Computed values

Mg3V2O5 (magnesium vanadium oxide) (P21/m) by r2SCAN+U → modulus of rigidity 120 GPa, Young's modulus (Y) 293 GPa